DFT results

When Mo5W3N8 (#8) (+2% biaxial strain in the (001) plane) is calculated with GGA-PBE, the volume is 10.5 Å³ per atom.